DFT results

r²SCAN+U gives CuCr3(PO4)4 in Pm, monoclinic a lattice vibrational free energy at 50 K of 93 meV/atom, a lattice vibrational free energy at 100 K of 93 meV/atom, a lattice vibrational free energy at 200 K of 87 meV/atom, a lattice vibrational free energy at 298 K of 76 meV/atom, a lattice vibrational free energy at 600 K of 10 meV/atom and a lattice vibrational free energy at 1000 K of -128 meV/atom.
DFT-r2SCAN gives MgHgS2 in Pna21 a lattice vibrational free energy at 50 K of 35 meV/atom, a lattice vibrational free energy at 100 K of 30 meV/atom, a lattice vibrational free energy at 200 K of 9 meV/atom, a lattice vibrational free energy at 298 K of -22 meV/atom, a lattice vibrational free energy at 600 K of -159 meV/atom and a lattice vibrational free energy at 1000 K of -399 meV/atom.
DFT-r2SCAN predicts that Ti3Si in P42/n has a lattice vibrational free energy at 50 K of 44 meV/atom, a lattice vibrational free energy at 100 K of 42 meV/atom, a lattice vibrational free energy at 200 K of 30 meV/atom, a lattice vibrational free energy at 298 K of 8 meV/atom, a lattice vibrational free energy at 600 K of -98 meV/atom and a lattice vibrational free energy at 1000 K of -299 meV/atom.
DFT-r2SCAN predicts that spodiosite-type Ca2(AsO4)Cl has a lattice vibrational free energy at 50 K of 62 meV/atom, a lattice vibrational free energy at 100 K of 60 meV/atom, a lattice vibrational free energy at 200 K of 49 meV/atom, a lattice vibrational free energy at 298 K of 29 meV/atom, a lattice vibrational free energy at 600 K of -67 meV/atom and a lattice vibrational free energy at 1000 K of -250 meV/atom.
r²SCAN+rVV10 predicts that Ba2BiInSe5 in Cmc21, orthorhombic has a lattice vibrational free energy at 50 K of 19 meV/atom, a lattice vibrational free energy at 100 K of 12 meV/atom, a lattice vibrational free energy at 200 K of -17 meV/atom, a lattice vibrational free energy at 298 K of -57 meV/atom, a lattice vibrational free energy at 600 K of -225 meV/atom and a lattice vibrational free energy at 1000 K of -507 meV/atom.
DFT-r2SCAN gives orthorhombic perovskite YScO3 a lattice vibrational free energy at 50 K of 63 meV/atom, a lattice vibrational free energy at 100 K of 62 meV/atom, a lattice vibrational free energy at 200 K of 53 meV/atom, a lattice vibrational free energy at 298 K of 37 meV/atom, a lattice vibrational free energy at 600 K of -48 meV/atom and a lattice vibrational free energy at 1000 K of -218 meV/atom.
DFT-r2SCAN predicts that Ba4ZrRu3O12 in R-3m, rhombohedral has a lattice vibrational free energy at 50 K of 56 meV/atom, a lattice vibrational free energy at 100 K of 53 meV/atom, a lattice vibrational free energy at 200 K of 41 meV/atom, a lattice vibrational free energy at 298 K of 20 meV/atom, a lattice vibrational free energy at 600 K of -81 meV/atom and a lattice vibrational free energy at 1000 K of -271 meV/atom.
r²SCAN+rVV10 predicts that CsSmCdSe3 in Cmcm, orthorhombic has a lattice vibrational free energy at 50 K of 19 meV/atom, a lattice vibrational free energy at 100 K of 11 meV/atom, a lattice vibrational free energy at 200 K of -18 meV/atom, a lattice vibrational free energy at 298 K of -59 meV/atom, a lattice vibrational free energy at 600 K of -228 meV/atom and a lattice vibrational free energy at 1000 K of -513 meV/atom.
DFT-r2SCAN predicts that stannite-type Cu2HgSnSe4 has a lattice vibrational free energy at 50 K of 22 meV/atom, a lattice vibrational free energy at 100 K of 15 meV/atom, a lattice vibrational free energy at 200 K of -11 meV/atom, a lattice vibrational free energy at 298 K of -50 meV/atom, a lattice vibrational free energy at 600 K of -210 meV/atom and a lattice vibrational free energy at 1000 K of -484 meV/atom.
DFT-r2SCAN gives RbNa2NbO4 in I-42m a lattice vibrational free energy at 50 K of 54 meV/atom, a lattice vibrational free energy at 100 K of 51 meV/atom, a lattice vibrational free energy at 200 K of 36 meV/atom, a lattice vibrational free energy at 298 K of 13 meV/atom, a lattice vibrational free energy at 600 K of -96 meV/atom and a lattice vibrational free energy at 1000 K of -297 meV/atom.
DFT-r2SCAN gives orthorhombic KCaF3 in Pnma, orthorhombic a lattice vibrational free energy at 50 K of 38 meV/atom, a lattice vibrational free energy at 100 K of 35 meV/atom, a lattice vibrational free energy at 200 K of 18 meV/atom, a lattice vibrational free energy at 298 K of -8 meV/atom, a lattice vibrational free energy at 600 K of -131 meV/atom and a lattice vibrational free energy at 1000 K of -353 meV/atom.
r²SCAN+rVV10 predicts that CsAu3S2 in P-3m1, trigonal has a lattice vibrational free energy at 50 K of 23 meV/atom, a lattice vibrational free energy at 100 K of 13 meV/atom, a lattice vibrational free energy at 200 K of -19 meV/atom, a lattice vibrational free energy at 298 K of -63 meV/atom, a lattice vibrational free energy at 600 K of -238 meV/atom and a lattice vibrational free energy at 1000 K of -531 meV/atom.
DFT-r2SCAN predicts that Li3GaSiO5 in Pna21, orthorhombic has a lattice vibrational free energy at 50 K of 85 meV/atom, a lattice vibrational free energy at 100 K of 84 meV/atom, a lattice vibrational free energy at 200 K of 79 meV/atom, a lattice vibrational free energy at 298 K of 67 meV/atom, a lattice vibrational free energy at 600 K of 0.0 meV/atom and a lattice vibrational free energy at 1000 K of -143 meV/atom.
r²SCAN+rVV10 predicts that TlErSe2 in R-3m, rhombohedral has a lattice vibrational free energy at 50 K of 17 meV/atom, a lattice vibrational free energy at 100 K of 9 meV/atom, a lattice vibrational free energy at 200 K of -22 meV/atom, a lattice vibrational free energy at 298 K of -64 meV/atom, a lattice vibrational free energy at 600 K of -240 meV/atom and a lattice vibrational free energy at 1000 K of -532 meV/atom.
DFT-r2SCAN predicts that KPr(SeO4)2 in P21/c, monoclinic has a lattice vibrational free energy at 50 K of 69 meV/atom, a lattice vibrational free energy at 100 K of 66 meV/atom, a lattice vibrational free energy at 200 K of 54 meV/atom, a lattice vibrational free energy at 298 K of 34 meV/atom, a lattice vibrational free energy at 600 K of -62 meV/atom and a lattice vibrational free energy at 1000 K of -243 meV/atom.
DFT-r2SCAN predicts that MgHfN2 in Pnma, orthorhombic has a lattice vibrational free energy at 50 K of 71 meV/atom, a lattice vibrational free energy at 100 K of 70 meV/atom, a lattice vibrational free energy at 200 K of 62 meV/atom, a lattice vibrational free energy at 298 K of 48 meV/atom, a lattice vibrational free energy at 600 K of -32 meV/atom and a lattice vibrational free energy at 1000 K of -192 meV/atom.
DFT-r2SCAN predicts that Ti(CO3)2 in P21/c, monoclinic has a lattice vibrational free energy at 50 K of 111 meV/atom, a lattice vibrational free energy at 100 K of 110 meV/atom, a lattice vibrational free energy at 200 K of 102 meV/atom, a lattice vibrational free energy at 298 K of 89 meV/atom, a lattice vibrational free energy at 600 K of 19 meV/atom and a lattice vibrational free energy at 1000 K of -121 meV/atom.
r²SCAN+U gives ZnNiF6 in R-3, rhombohedral a lattice vibrational free energy at 50 K of 60 meV/atom, a lattice vibrational free energy at 100 K of 59 meV/atom, a lattice vibrational free energy at 200 K of 49 meV/atom, a lattice vibrational free energy at 298 K of 31 meV/atom, a lattice vibrational free energy at 600 K of -61 meV/atom and a lattice vibrational free energy at 1000 K of -240 meV/atom.
DFT-r2SCAN gives ScVCo2Sb2 in Pmn21, orthorhombic a lattice vibrational free energy at 50 K of 38 meV/atom, a lattice vibrational free energy at 100 K of 36 meV/atom, a lattice vibrational free energy at 200 K of 21 meV/atom, a lattice vibrational free energy at 298 K of -3 meV/atom, a lattice vibrational free energy at 600 K of -120 meV/atom and a lattice vibrational free energy at 1000 K of -334 meV/atom.
r²SCAN+U gives Mg(VO)2(PO4)2 in C2/m, monoclinic a lattice vibrational free energy at 50 K of 92 meV/atom, a lattice vibrational free energy at 100 K of 91 meV/atom, a lattice vibrational free energy at 200 K of 85 meV/atom, a lattice vibrational free energy at 298 K of 73 meV/atom, a lattice vibrational free energy at 600 K of 4 meV/atom and a lattice vibrational free energy at 1000 K of -138 meV/atom.
r²SCAN+rVV10 gives CsGa3S5 in P21/c, monoclinic a lattice vibrational free energy at 50 K of 38 meV/atom, a lattice vibrational free energy at 100 K of 33 meV/atom, a lattice vibrational free energy at 200 K of 14 meV/atom, a lattice vibrational free energy at 298 K of -15 meV/atom, a lattice vibrational free energy at 600 K of -144 meV/atom and a lattice vibrational free energy at 1000 K of -375 meV/atom.
DFT-r2SCAN gives Ba4AgAuO6 in Cmcm, orthorhombic a lattice vibrational free energy at 50 K of 41 meV/atom, a lattice vibrational free energy at 100 K of 37 meV/atom, a lattice vibrational free energy at 200 K of 19 meV/atom, a lattice vibrational free energy at 298 K of -8 meV/atom, a lattice vibrational free energy at 600 K of -133 meV/atom and a lattice vibrational free energy at 1000 K of -357 meV/atom.
r²SCAN+U predicts that CsCrP2O7 in P21/c, monoclinic has a lattice vibrational free energy at 50 K of 90 meV/atom, a lattice vibrational free energy at 100 K of 88 meV/atom, a lattice vibrational free energy at 200 K of 79 meV/atom, a lattice vibrational free energy at 298 K of 64 meV/atom, a lattice vibrational free energy at 600 K of -14 meV/atom and a lattice vibrational free energy at 1000 K of -169 meV/atom.
DFT-r2SCAN predicts that Cu[B(OH)4]Cl in P4/n, tetragonal has a lattice vibrational free energy at 50 K of 170 meV/atom, a lattice vibrational free energy at 100 K of 168 meV/atom, a lattice vibrational free energy at 200 K of 162 meV/atom, a lattice vibrational free energy at 298 K of 150 meV/atom, a lattice vibrational free energy at 600 K of 90 meV/atom and a lattice vibrational free energy at 1000 K of -34 meV/atom.